Simulation summary

| compound | space group | case | theory | result |
|---|---|---|---|---|
| La2BaO2 | I4/mmm | - | vdW-DF3-opt1 | D(E) averaged from about 0.2 eV below to about 0.2 eV above E_F 1.016 states/eV per atom |
| Co2Fe | C2/m | - | HSEsol | D(E) averaged from about 0.2 eV below to about 0.2 eV above E_F 0.339 states/eV per atom; spin polarisation in the vicinity of the Fermi level -31.83 %; highest spin magnetic moment among all atomic sites 3.130 μ_B |
| (101) Zn2CuY3 surface | P4/mmm | film thickness 13.2 Å | SG4 | D(E) averaged from about 0.2 eV below to about 0.2 eV above E_F 0.948 states/eV per atom |
| (110) Al2CoRh surface | Fm-3m | film thickness 4.1 Å | DFT-r2SCAN | D(E) averaged from about 0.2 eV below to about 0.2 eV above E_F 0.743 states/eV per atom |